Simulation summary

| formula | symmetry | case | theory | remark | mean distance from the Cd site to its first shell of neighbours [Å] |
|---|---|---|---|---|---|
| monoclinic Cd₃Sn₄GeO₈ | Pm | at 3 GPa | rev-vdW-DF2 | doubtful: a label or description may not fit the structure that was computed | 2.261 |
| monoclinic Ag₄Cd₂Sn₂SOTe₆ | Cm | - | r²SCAN | - | 2.728 |
| orthorhombic Ca₂LaPt₂PdCd₃ | Amm2 | - | PBEsol | doubtful: the result may have an error that comes from the set-up or the analysis | 3.007 |
| rhombohedral Cd₇S₂SeTe₄ | R3m | - | r²SCAN | doubtful: the result may have an error that comes from the set-up or the analysis | 2.919 |
| monoclinic Hf₄Zn₂Cd₅ | P2/m | - | r²SCAN | - | 3.037 |